Sm2VO5 [Pnma]
functional: r²SCAN+U
remark: 4f moments left out
magnetization M: 0.00 Bohr magnetons per atom

Ta$_{9}$Ir$_{8}$AuGa$_{2}$Ge$_{7}$ [P3m1]
functional: r2SCAN
shear modulus G: 82 GPa
elastic modulus (E): 217 GPa

orthorhombic BaNiO2 [#63]
functional: r²SCAN+U
E$_{f}$: -2.01 eV per atom

Be7SiN6 [P-4m2]
functional: r2SCAN
ε$_{∞}$ (r2SCAN): 4.30

PbSnGeTe$_{3}$ [Cm]
functional: HSE06
computed E$_{g}$ (direct): 0.93 eV

ScCuZnP2 [P3m1], temperature: 300
functional: r2SCAN
four-phonon contribution to the total scattering rate of heat-carrying phonons at 300 K (BTE, r2SCAN): 15.6 %
r2SCAN BTE mean free path Λ$_{50}$ at 50% thermal conductivity accumulation at 300 K: 32.5 nm

YVB$_{4}$ (yttrium vanadium boride) [P6/mmm], spin-orbit: if heavy
functional: r2SCAN
r2SCAN resistivity of a square wire of width 8 nm at 300 K, including any spin-orbit correction: 22.7 μΩ·cm

Zr$_{3}$SnO (zirconium tin oxide) [Cmcm]
functional: r2SCAN
bulk elastic modulus: 145 GPa